DFT results

HSE06 gives Cr_{Si} in 4H-SiC (4H polytype, charge -1, spin 3/2, on the quasi-cubic site of Si, about Cs symmetry, nucleus: C with 3 Si at 1.83 to 1.86 Å and 1 Cr at 2.00 Å, 2.0 Å from the atom with the most spin, mean of 2 alike) a principal ¹³C hyperfine value (smallest in size) of -12.2 MHz, a principal ¹³C hyperfine value (middle in size) of -14.5 MHz, a principal ¹³C hyperfine value (largest in size) of -17.0 MHz and a core-polarization part of the isotropic ¹³C hyperfine coupling of 2.43 MHz.
LAK with a full core hole on r²SCAN geometries predicts that an O atom (neighbours Ga at 1.85 Å (which has 4 O), Zn at 2.01 Å (4 O), Zn at 2.04 Å (3 O), Zn at 2.29 Å (4 O); 3.11 Å from the defect) at an O vacancy (charge 0; the missing O was bonded to 1 In and 2 Zn; nearest metals Zn at 1.6 Å, Zn at 1.7 Å, In at 1.9 Å, Zn at 3.0 Å and Zn at 3.0 Å) in In-Ga-Zn oxide (amorphous, 1:3:6 metal atomic ratio) (remark: such values missed their lab check; a learned potential made the glass) has a shift of the onset of the O K-edge absorption (relative to the same atom without the defect) of -0.23 eV and a shift of the centroid of the O K-edge absorption (relative to the same atom without the defect) of -0.06 eV.